Computed values

At the rev-vdW-DF2 level, SiH3OC(CH3)(CHC(CH3)(O)) on Cu(111) (remark: a lower, chelated state may have been missed; some starts fell apart, so it may be short-lived) shows a shortest Si–Cu bond length between adsorbate and surface of 2.38 Å, a shortest H–Cu bond length between adsorbate and surface of 1.64 Å, a r_max(C–C), adsorbate-internal bonds of 1.51 Å, a maximum C-O bond length within the adsorbate of 1.35 Å, a r(O–Si) within the adsorbate of 1.71 Å and a maximum Si-H bond length within the adsorbate of 1.66 Å.